Simulation summary

compound  symmetry  system  theory  remark  result
decomposition of surface-bound CH3CH2CHCH2 to surface-bound CH3CHCHCH2 and hydrogen adatom on Ir(111)  -  -  r2SCAN+rVV10//rev-vdW-DF2  the same calculation in rev-vdW-DF2 missed its lab check  activation barrier relative to the adsorbed reactant 0.35 eV; apparent activation energy relative to the gas-phase reactant -1.32 eV
gas-phase silylation reaction InCl3 + Si2H6 → In(SiH3)Cl2 + SiH3Cl  -  -  CCSD(T)//ωB97X-D3(BJ)  not checked against measurements; its basis overbinds saddles with such heavy atoms, so the barrier is probably too low  activation enthalpy at 298 K relative to the separated reactants on the singlet surface 108.5 kJ mol⁻¹
bare Cu(111)  -  bis(cyclopentadienyl)ruthenium adsorbed on a full inhibitor layer of butylphosphonic acid (bound by BuPO3H2 → PC4H10O3* + ½ H2; 5.4 per nm²), less one molecule per cell,, 1.48 nm² cell, gas at 10 Pa  transition-state theory on optB88-vdW//r2SCAN+rVV10  not checked against measurements; the reference layer relaxed to a lower form; with estimated vibrations  log10(equilibrium coverage) of the molecularly adsorbed species at 250 °C, as a fraction of sites and with reactions neglected -7.2
unsupported 3-cation-layer (001) slab cleaved from ferroelectric o-ZrO2 (Pca21)  -  c-axis polarization, 1×2 surface periodicity, positive face gaining and negative face losing 1 O²⁻ per 53 Å²  r2SCAN+rVV10  not checked against measurements; it may have no barrier to the lower form; only metastable  projection of the mid-slab polar displacement onto its bulk direction, normalized by the bulk magnitude 112 %; magnitude of the in-plane cation–anion polar displacement at the film center 0.115 Å; polar displacement of cations relative to anions at the film center, toward the positive surface 0.325 Å
HCHO adsorbed on fluorinated monoclinic HfO2(-111), with 18.3 F per nm²  -  coverage 0.76 per nm², intact  HSE06-D3//r2SCAN+rVV10  not checked against measurements; the surface is metastable, as it has a lower form; a bond of the surface opens  E_ad (negative values indicate attraction to the surface) -0.96 eV
the reaction HN(CH3)2* → N(CH3)2* + H* on Al-terminated θ-CuAl2(001)  -  -  harmonic transition-state theory on optB88-vdW//rev-vdW-DF2  the same calculation in rev-vdW-DF2 missed its lab check on barriers  log10 of the rate constant of the forward reaction in s⁻¹ at 200 °C 6.1; log10 of the rate constant of the forward reaction in s⁻¹ at 300 °C 7.3; log10 of the rate constant of the forward reaction in s⁻¹ at 400 °C 8.2; common logarithm of the rate constant of the back reaction in s⁻¹ per site, at 300 °C and unit coverages 5.6; reactive sticking coefficient at 300 °C (log10) -0.1
an isolated pair of neutral As and Te atoms  -  lowest electronic state found, positive if the Te end is positive  scalar-relativistic r2SCAN  -  dipole moment with the atoms 1.4 Å apart 0.78 D; dipole moment with the atoms 1.5 Å apart 0.82 D; dipole moment with the atoms 1.6 Å apart 0.84 D; dipole moment with the atoms 1.8 Å apart 0.76 D; dipole moment with the atoms 2 Å apart 0.53 D; dipole moment with the atoms 2.2 Å apart 0.20 D
aqueous-phase Si–N bond breaking by HF in silicon nitride modeled by the Si(NHSiH3)(NH2)2-NH2 cluster  -  3 additional explicit H₂O, etchant at 1 mol L⁻¹, associative reaction path  LC-ωPBE-D3(BJ)/SMD//B3LYP-D4  this method missed its lab check; ωB97M-V's Si-N barriers are far below those from measured etch rates  maximum Gibbs energy rise from the reactants or any minimum to a later transition state at 25 °C 21.6 kJ mol⁻¹; per-bond log10 TST rate (rate in s⁻¹) for 1 M etchant at T = 25 °C 9.0
an O vacancy near the interface of Al2O3 on cation-terminated In0.5Ga0.5As(001)  -  0.1 Å into the In0.5Ga0.5As from interface 1, the upper cation-terminated (001) face of In0.5Ga0.5As against Al2O3, total charge 0, reaction: the O vacancy + H2 → 2 H on its cations  RPBE  one path at one site in one model; an end point may not be fully relaxed; the path dips below its end; not checked against measurements  final-state energy, E_FS, with the bare neutral site and H2 in the gas phase as the energy zero 1.64 eV
one Ir atom on free-standing pristine monolayer 1H-TaS2  -  where it lands  rev-vdW-DF2  the same calculation in r2SCAN+rVV10 missed its lab check  vertical distance from the sheet midplane 1.67 Å
the reaction CH3NC(CH3)O* → CH3C(O)NCH2* + H* on Ru(0001)  -  -  RPBE//rev-vdW-DF2  not checked against measurements  reaction energy for separately adsorbed reactants and products -0.19 eV
clean GaN(0001)-2×2 with Ga adatoms  -  reaction GaCl3(g) → GaCl2* + Cl* (dissociative adsorption; GaCl2 goes to the Ga adatom and Cl to the Ga rest atom) at an adatom and the nearest rest atom (bare Ga and bare Ga), 1.05 nm² cell  transition-state theory on r2SCAN+rVV10  this method missed its lab check on barriers; the saddle may be that of another motion  log₁₀ of the first-order rate constant for reaction from the adsorbed state, in s⁻¹, at 700 °C 9.9; log₁₀ of the first-order rate constant for reaction from the adsorbed state, in s⁻¹, at 900 °C 10.4; log₁₀ of the first-order rate constant for reaction from the adsorbed state, in s⁻¹, at 1100 °C 10.7
4H-SiC  P63mc  Cd on Si's site, 4H polytype, hexagonal (h) Si site, charge -2, no free-carrier scattering, 1e20 defects/cm³, averaged over directions  r2SCAN + T-matrix and Boltzmann transport  this method missed its lab check on dopants that give free carriers; the defect's scattering is probably a little low  300 K lattice thermal conductivity with phonon MFPs boundary-limited to 20 nm 25.3 W/m·K; 300 K lattice thermal conductivity with phonon MFPs boundary-limited to 100 nm 53.8 W/m·K; 300 K lattice thermal conductivity with phonon MFPs boundary-limited to 1000 nm 86.2 W/m·K
single N adatom on clean AlN(10-10)  -  -  HSE06+D3(BJ)//r2SCAN+rVV10  not checked against measurements  energy of adsorption from the free atom (negative for stable adsorption) -2.634 eV
isolated neutral C–Pt atom pair  -  lowest unrestricted SCF solution located  scalar-relativistic r2SCAN  -  spin-squared expectation value ⟨S²⟩ at 0.2 Å 2.01; spin-squared expectation value ⟨S²⟩ at 0.25 Å 2.01; spin-squared expectation value ⟨S²⟩ at 0.3 Å 2.02; spin-squared expectation value ⟨S²⟩ at 0.35 Å 2.02; spin-squared expectation value ⟨S²⟩ at 0.4 Å 2.03; spin-squared expectation value ⟨S²⟩ at 0.45 Å 2.03
clean (100)-oriented TiN surface  -  N atom (bonded to 2 C and Si, and to Ti of the surface; one of 2 alike) of intact adsorbed SiMe2(NMe2)2, adsorbed at a surface density of 0.86 × 10¹⁴ per cm²  RPBE ΔSCF on r2SCAN+rVV10 geometries  not checked against measurements; the hole is probably overscreened in this small cell  E_B(N 1s) + Φ(adsorbate-free surface) − E_B(N 1s, N bonded to 2 C and Si in SiMe2(NMe2)2 gas) -0.27 eV